Calculations on Fe₃Co₂Ni (space group P4/mmm, #123) with EAM (force field) (remark: without LO-TO splitting) yield an ω_max(Γ) of 282 cm⁻¹.

With MACE-MPA-0 (machine-learned potential), we obtain for MgCd₂ZnS₄ (space group P3m1, #156) (remark: without LO-TO splitting) an ω_max(Γ) of 340 cm⁻¹.

Calculations on Mg₂PCl (space group P6̄m2, #187) with MACE-MPA-0 (machine-learned potential) (remark: without LO-TO splitting) yield an ω_max(Γ) of 306 cm⁻¹.

Calculations on Li2GaAlO4 (space group C2/m) with MACE-MPA-0 (machine-learned potential) (remark: without LO-TO splitting) yield an ω_max(Γ) of 617 cm⁻¹.

Calculations on Sn₅S₇Se₃ (space group Cm, #8) with PET-OMAD-S+D3(BJ) (machine-learned potential) (remark: without LO-TO splitting) yield an ω_max(Γ) of 319 cm⁻¹.

Calculations on CoCu₂ (space group I4/mmm, #139) with MEAM (force field) (remark: without LO-TO splitting) yield an ω_max(Γ) of 213 cm⁻¹.

Calculations on Ru₂Cu₃Al₅ (space group C2/m, #12) with MACE-MPA-0 (machine-learned potential) (remark: without LO-TO splitting) yield an ω_max(Γ) of 358 cm⁻¹.

Calculations on Sc4InN5 (space group I4/mmm) with PET-OMat-S (machine-learned potential) (remark: without LO-TO splitting) yield an ω_max(Γ) of 614 cm⁻¹.